First-principles data

tin molybdenum selenide SnMo3Se8 (No. 148) / r2SCAN meta-GGA / density of states within about 0.4 eV of the Fermi level: 0.305 states/eV per atom / spin polarisation near the Fermi level: -1.42 % / largest spin moment on one atom: 1.737 μB
intermetallic Ta5W (No. 12) / optB88-vdW / density of states within about 0.4 eV of the Fermi level: 1.152 states/eV per atom
titanium zirconium vanadium carbide Ti4ZrV3C4 (No. 160) / DFT (PBEsol) / density of states within about 0.4 eV of the Fermi level: 0.785 states/eV per atom / shear modulus (Hill average): 46.77 GPa / Young's modulus (Hill average): 127.7 GPa / elastic constant C11: 229.8 GPa / elastic constant C12: 118.5 GPa / elastic constant C13: 103.6 GPa
intermetallic SrPdZnGa (No. 8) / vdW-DF2 / density of states within about 0.4 eV of the Fermi level: 0.532 states/eV per atom